DFT results

| Formula | Case | Theory | Smallest bond length between H of the adsorbate and Ir of the surface [Å] |
|---|---|---|---|
| Si-terminated IrSi(011) (axes b < a < c) with 5.1 F per nm² preadsorbed plus adsorbed atomic H | simulation cell of 1.57 nm² in the surface plane | rev-vdW-DF2 | 1.60 |